formula  case  theory  remark  log10 of the reactive uptake coefficient at 250 °C
TiN (100), bare  reaction [C5H7O2]* + Ru(cymene)(chd) → [C5H7O2]Ru(cymene)* + chd (Ru(cymene)(chd) = (1,3-cyclohexadiene)(p-cymene)ruthenium) at a full inhibitor layer of acetylacetone (enol) (bound by Hacac → C5H7O2* + ½ H2; 3.4 per nm²), less one molecule per cell,, lateral cell area 1.78 nm², under 10 Pa of gas  transition-state theory on rev-vdW-DF2//r²SCAN+rVV10  not checked against measurements; a higher saddle may lie on the way; from a constrained structure, not a true saddle; with estimated vibrations  -30.5
clean Mo(110)  reaction Ta(NtBu)(NMe2)3 → C10H26N4Ta* + H* (by C-H scission; Ta(NtBu)(NMe2)3 = (tert-butylimido)tris(dimethylamido)tantalum) at a full inhibitor layer of butanethiol (bound by BuSH → C4H9S* + ½ H2; 5.9 per nm²), less one molecule per cell,, lateral cell area 1.54 nm², under 10 Pa of gas  transition-state theory on rev-vdW-DF2//r²SCAN+rVV10  not checked against measurements; from a constrained structure, not a true saddle; with estimated vibrations  -39.9
non-crystalline HfO2 with 6.7 surface OH groups per square nanometer  reaction O-[C3H9Si]* + Hf(OiPr)4 → O-Hf(OiPr)3* + [C3H9Si]OiPr (Hf(OiPr)4 = tetraisopropoxohafnium) at a full inhibitor layer of (dimethylamino)trimethylsilane (bound by SiMe3(NMe2) + H* → SiC3H9* + C2H7N; 2.5 per nm²), less one molecule per cell,, lateral cell area 1.19 nm², under 10 Pa of gas  transition-state theory on HSE06-D3(BJ)//r²SCAN+rVV10  not checked against measurements; an upper limit; one patch of a glass that a learned potential made; with estimated vibrations  0.0